Crystal, Space group, System, Method, Result
CsAg2SbCl6, R3, -, r2SCAN+rVV10, energy of formation -1.2 eV per atom
NbV3Mo4, P4/mmm, -, DFT (r2SCAN), mean Bader basin volume (Nb) 14.4 Å³; mean Bader basin volume (V) 11.0 Å³; mean Bader basin volume (Mo) 18.0 Å³
SrCuNpSe4, P21/m, 237Np Mössbauer spectrum, DFT (r2SCAN), isomer shift against NpAl2 (Np) 19 mm/s
NaTiSe4, P21/c, -, DFT (r2SCAN), energy above hull 1 meV/atom; cohesive energy 3.65 eV/atom; density 4.31 g/cm³
AgMnIrO6, P-31c, -, DFT (r2SCAN), magnetisation 0.11 T; spin polarisation at Fermi level -42 %
Gd4PdGa12, Im-3m, -, DFT (r2SCAN), "electrons per atom (filled shells, Gd 5d) 2.4; band centre from the Fermi level (filled shells, Gd 5d) -2.71 eV; electrons per atom (filled shells, Gd 4f) 7.0; band centre from the Fermi level (filled shells, Gd 4f) -5.23 eV; electrons per atom (filled shells, Pd 4d) 9.2; band centre from the Fermi level (filled shells, Pd 4d) -3.79 eV"
La6SnTe5, C2/m, -, r2SCAN+rVV10, resistivity times mean free path along worst axis 21.8 ×10⁻¹⁶ Ω m²
LaIrGe, Pnma, -, DFT (r2SCAN), field gradient Vzz (La) 7.92 ×10²¹ V/m²; field gradient's asymmetry (La) 0.63; quadrupole coupling size (La) 39.4 MHz; highest NQR line (La) 8.09 MHz; field gradient Vzz (Ge) 4.97 ×10²¹ V/m²; field gradient's asymmetry (Ge) 0.65